Simulation summary

The initial uptake of tetrakis(tert-butoxo)hafnium after the inhibitor aniline (100 Pa; a layer with a one-molecule gap in each cell wherever it stays) on bare Cu(111) versus amorphous Si3N4 with 4.3 NH2 and 4.3 NH per nm² (P_prec = 10 Pa) was studied in transition-state theory on rev-vdW-DF2//r²SCAN+rVV10 (no better than guessing on published processes) (remark: this method missed its lab check on sticking probabilities; first steps on ideal surfaces, not a film's selectivity; one patch of a glass that a learned potential made; the slab has a lower form; this approach missed its lab check on selectivity; uptake on Cu(111) is rough), where its lg of the substrate-to-substrate uptake rate ratio, Cu(111) divided by Si3N4, T = 150 °C equals -2.0.